r2SCAN predicts that C substituting for Si at the (112)[1-10] symmetric tilt grain boundary in C11b WSi2 (substituting for Si on the boundary plane, one solute atom per 0.82 nm²) (remark: not checked against measurements; the solute relaxes over 1 Å off that site) has a segregation energy relative to a substitutional site in bulk WSi$_{2}$ (negative = favorable segregation) of -3.07 eV.

r2SCAN predicts that P_W substitutional defect at the coincidence-site interface of tetragonal-phase WSi$_{2}$(110) and Ti-terminated TiN(111) (one solute atom per 0.71 nm², matched at 4:9 surface cells, rotated by 0.2°, TiN strained by 1.2% and 0.4%) (remark: not checked against measurements; an idealized interface, with no sites tried inside the TiN) has a segregation energy at the most stable site, relative to a substitutional site in bulk WSi$_{2}$ (negative = favorable segregation) of -3.90 eV.

RPBE gives W substituting for Si at the coincidence interface of tetragonal WSi2(110) with Si-terminated 3C-SiC(111) (one antisite atom per 0.71 nm², matched at 4:9 surface cells, rotated by 0.2°, SiC strained by -1.7% and -2.5%) (remark: not checked against measurements; an idealized interface, with no sites tried inside the SiC) a segregation energy at the most stable site, relative to a substitutional site in bulk WSi$_{2}$ (negative = favorable segregation) of -3.09 eV.

r2SCAN gives Si-site Cl at the commensurate WSi$_{2}$(110)/TaN(0001) heterointerface, with tetragonal WSi$_{2}$ and Ta-terminated TaN of WC type (substituting on the most open Si site, one solute atom per 0.71 nm², matched at 4:9 surface cells, rotated by 0.2°, TaN strained by 3.1% and 2.3%) (remark: not checked against measurements; an idealized interface, with no sites tried inside the TaN) a segregation energy relative to a substitutional site in bulk WSi$_{2}$ (negative = favorable segregation) of -0.87 eV.